formula & symmetry & system & method & cleavage energy [J/m^2] \\
\hline
CdI2-type HfSe2 & - & 2D sheet, 4L & PBE+D3(BJ) & 0.48 \\
TiSSe & P3m1 & 2D sheet, 5L & r²SCAN+D3(BJ) & 0.44 \\
GeP & C2/m & 2D sheet, 3L & PBE+D3(BJ) & 0.56 \\
SnSSe & P-3m1 & 2D sheet, 4L & MACE-MPA-0+D3(BJ) (machine-learned potential) & 0.40 \\